formula  space group  system  method  remark  result
Sm2C2Te  C2/c  (100) surface, slab: large  the study of adsorption in HSE06 (starting from r2SCAN's structures)  -  DFT-HSE06 adsorption energy of atomic hydrogen -0.13 eV
Al1 N2 Ti1(001)  P4/mmm  -  the study of adsorption in HSE06 (starting from r2SCAN's structures)  on one of two sides that nearly tie  DFT-HSE06 adsorption energy of atomic hydrogen -0.68 eV; OH adsorption energy (HSE06) -1.687 eV; difference in adsorption energy (H minus OH) at the HSE06 level 1.01 eV
C3 Hf1 Ti2(010)  Immm  -  the study of adsorption in HSE06 (starting from r2SCAN's structures)  -  DFT-HSE06 adsorption energy of atomic hydrogen -0.87 eV
Ag2CdSnSe3S  Cm  (010) surface  the study of adsorption in HSE06 (starting from r2SCAN+rVV10's structures)  at this coverage  DFT-HSE06 adsorption energy of atomic hydrogen 0.70 eV
Ir1 N1 Ti3(121)  Imma  -  the study of adsorption in HSE06 (starting from r2SCAN's structures)  -  DFT-HSE06 adsorption energy of atomic hydrogen -0.783 eV
Ga1 Mg3 Pt4(114)  I4/mmm  -  the study of adsorption in HSE06 (starting from r2SCAN's structures)  -  DFT-HSE06 adsorption energy of atomic hydrogen -0.60 eV; CO adsorption energy (HSE06) -1.152 eV; difference in adsorption energy (H minus CO) at the HSE06 level 0.55 eV
Au1 Ni1 Sb4(010)  P21/c  -  the study of adsorption in HSE06 (starting from r2SCAN's structures)  -  DFT-HSE06 adsorption energy of atomic hydrogen 0.23 eV; DFT-HSE06 adsorption energy of atomic chlorine -0.30 eV; hydrogen adsorption energy minus chlorine adsorption energy with the HSE06 hybrid functional 0.53 eV
B3 Nb2(010)  Cmcm  -  the study of adsorption in HSE06 (starting from r2SCAN's structures)  -  DFT-HSE06 adsorption energy of atomic hydrogen -0.958 eV
O12 Sc6 Te1(0001)  R-3  -  the study of adsorption in HSE06 (starting from r2SCAN's structures)  -  DFT-HSE06 adsorption energy of atomic hydrogen 0.33 eV
half-Heusler HfRhBi(100)  -  -  the study of adsorption in HSE06 (starting from r2SCAN's structures)  -  DFT-HSE06 adsorption energy of atomic hydrogen -0.28 eV; CO adsorption energy (HSE06) -1.529 eV; difference in adsorption energy (H minus CO) at the HSE06 level 1.25 eV
AlB2-type tantalum diboride(10-11)  -  -  the study of adsorption in HSE06 (starting from r2SCAN's structures)  -  DFT-HSE06 adsorption energy of atomic hydrogen -0.046 eV
Ag1 As1 In2 Te2(001)  I-4m2  -  the study of adsorption in HSE06 (starting from r2SCAN+rVV10's structures)  at this coverage  DFT-HSE06 adsorption energy of atomic hydrogen 1.76 eV
Ag2CdSnSe2S2  Pc  (010) surface  the study of adsorption in HSE06 (starting from r2SCAN+rVV10's structures)  at this coverage  DFT-HSE06 adsorption energy of atomic hydrogen 1.08 eV
Ga3 Hf2 Ni1(11-2)  Cm  -  the study of adsorption in HSE06 (starting from r2SCAN's structures)  -  DFT-HSE06 adsorption energy of atomic hydrogen -0.84 eV
HfNiBi  Pmma  (001) surface  the study of adsorption in HSE06 (starting from r2SCAN's structures)  -  DFT-HSE06 adsorption energy of atomic hydrogen 0.501 eV; CO adsorption energy (HSE06) -0.01 eV; difference in adsorption energy (H minus CO) at the HSE06 level 0.51 eV
ordered Hf0.5Ti0.5N(10-14)  R-3m  -  the study of adsorption in HSE06 (starting from r2SCAN's structures)  -  DFT-HSE06 adsorption energy of atomic hydrogen -0.37 eV; DFT-HSE06 adsorption energy of atomic sulfur -1.58 eV; hydrogen adsorption energy minus sulfur adsorption energy with the HSE06 hybrid functional 1.21 eV
LaHfN2  R-3m  (10-14) surface  the study of adsorption in HSE06 (starting from r2SCAN's structures)  -  DFT-HSE06 adsorption energy of atomic hydrogen -0.327 eV
Ag2 Ge1 Mg1 S4(110)  I-4  -  the study of adsorption in HSE06 (starting from r2SCAN's structures)  -  DFT-HSE06 adsorption energy of atomic hydrogen 0.72 eV
CaPdCu  Imma  (001) surface  the study of adsorption in HSE06 (starting from r2SCAN's structures)  -  DFT-HSE06 adsorption energy of atomic hydrogen -0.721 eV; CO adsorption energy (HSE06) -1.45 eV; difference in adsorption energy (H minus CO) at the HSE06 level 0.73 eV
Pd3 S2(10-11)  R32  -  the study of adsorption in HSE06 (starting from r2SCAN's structures)  -  DFT-HSE06 adsorption energy of atomic hydrogen -0.22 eV; DFT-HSE06 adsorption energy of atomic sulfur 0.22 eV; hydrogen adsorption energy minus sulfur adsorption energy with the HSE06 hybrid functional -0.44 eV
Ga1 Hf1 Ru1(10-11)  P-62m  -  the study of adsorption in HSE06 (starting from r2SCAN's structures)  -  DFT-HSE06 adsorption energy of atomic hydrogen -1.148 eV
La2ZnPdO6  R-3  (0001) surface  the study of adsorption in HSE06 (starting from r2SCAN's structures)  -  DFT-HSE06 adsorption energy of atomic hydrogen -1.313 eV
In1 Sc1 Te3(11-20)  R3m  slab: large  the study of adsorption in HSE06 (starting from r2SCAN's structures)  at this coverage  DFT-HSE06 adsorption energy of atomic hydrogen 0.55 eV
Au2 Ga1 Mg1(10-12)  P63/mmc  -  the study of adsorption in HSE06 (starting from r2SCAN's structures)  on one of two sides that nearly tie  DFT-HSE06 adsorption energy of atomic hydrogen -0.051 eV; difference in adsorption energy (H minus CO) at the HSE06 level 0.35 eV